DFT results

Crystal, Symmetry, Method, Computed smallest direct gap [eV]
YSc2InN4, I4/mmm, DD-RSH-CAM, 1.873